Simulation summary

* Ba2FeTaO6 [Fm-3m]: DFT (PBE) E_form -2.59 eV atom⁻¹
* CsPbBrCl2 perovskite [P4/mmm]: PET-OMat-S (machine-learned potential) E_form -1.61 eV atom⁻¹
* Sr3Ni2O6 [R-3c]: PBE+U E_form -2.20 eV atom⁻¹
* GaAlAsSb [R3m]: PET-OMat-S (machine-learned potential) E_form -0.22 eV atom⁻¹
* Ge2ZrTiO6 [Pmm2]: DFT (PBEsol) E_form -2.27 eV atom⁻¹
* CaMgNF [I-4m2]: r2SCAN meta-GGA E_form -2.04 eV atom⁻¹
* NaYBiI [P4/mmm]: r2SCAN+rVV10 (remark: doubtful: it includes the strain energy of another functional's geometry) E_form -1.23 eV atom⁻¹
* Ti2IrCu [P4/mmm]: DFT (PBEsol) E_form -0.48 eV atom⁻¹
* 3R-MoSSe [R3m]: DFT (PBE) (remark: doubtful: it includes the strain energy of another functional's geometry) E_form -0.75 eV atom⁻¹
* PbCaO2 [P-6m2]: MACE-MPA-0 (machine-learned potential) E_form -1.97 eV atom⁻¹
* ZrB12 [Fm-3m]: RPBE (remark: doubtful: it includes the strain energy of another functional's geometry) E_form -0.21 eV atom⁻¹
* ordered GaP0.5Sb0.5 [P3m1]: r2SCAN meta-GGA (remark: doubtful: it includes the strain energy of another functional's geometry) E_form -0.28 eV atom⁻¹